Calculated properties

Crystal & Space group & Case & Theory & Remark & Result \\
\hline
B4 ZnO & - & carbon incorporated on the oxygen sublattice, defect charge +4, off-center C resembling an interstitial next to a vacancy, scattering by free carriers excluded, 1e20 defects per cm³, mean over crystal directions & HSE06 (partly with r2SCAN force constants) + T-matrix and Boltzmann transport & the same calculation in r2SCAN missed its lab check on dopants that give free carriers; the defect's scattering is probably a little low; from a small supercell, whose images affect the defect strongly; rough, as an atom is too loosely held to be harmonic; the force constants are rough & k_L (T = 300 K, boundary scattering length 20 nm) 6.68 W m⁻¹ K⁻¹; k_L (T = 300 K, boundary scattering length 100 nm) 9.59 W m⁻¹ K⁻¹; k_L (T = 300 K, boundary scattering length 1000 nm) 12.1 W m⁻¹ K⁻¹ \\
zinc-blende InAs & #216 & tungsten incorporated on the indium sublattice, charge state +1, 2 unpaired electrons, free-carrier scattering neglected, defect concentration 1 × 10²⁰ cm⁻³ & r2SCAN + T-matrix and Boltzmann transport & this method missed its lab check on dopants that give free carriers; the defect's scattering is probably a little low; leaves out scattering by the defect's spin or reorientation; the host's gap nearly or wholly closes in this functional & lattice thermal conductivity at 300 K with defect scattering from force-constant changes only 18.5 W m⁻¹ K⁻¹ \\
bixbyite In2O3 & - & bismuth incorporated on the indium sublattice, In(C2) site, q = +2, without phonon-carrier scattering, n_def = 1e20 cm⁻³ & HSE06 (partly with r2SCAN force constants) + T-matrix and Boltzmann transport & the same calculation in r2SCAN missed its lab check on dopants that give free carriers; the defect's scattering is probably a little low & lattice thermal conductivity at 300 K with defect scattering from force-constant changes only 12.2 W m⁻¹ K⁻¹ \\
AlSb & F-43m & Hf on Al's site, charge +1, no free-carrier scattering, 1e20 defects/cm³ & r2SCAN + T-matrix and Boltzmann transport & this method missed its lab check on dopants that give free carriers & LTC at 300 K with the defect modelled solely by its mass difference ΔM 26.7 W m⁻¹ K⁻¹ \\